First-principles data

Task: estimate the RPBE on r2SCAN+rVV10 geometries result for a zero-bias MIM junction of FE Hf0.5Zr0.5O2(001) (Pca2_1) with W(110) on both sides (8 cation planes thick, ordered alloy, bcc W strained to fit the film, single domain, polarization counted from cubic fluorite, with Si in place of all the outermost cations at its top interface, polarized toward the top interface) (remark: not checked against measurements).
Answer: electric field in the film perpendicular to the interfaces (positive in the polarisation direction) -0.6 MV/cm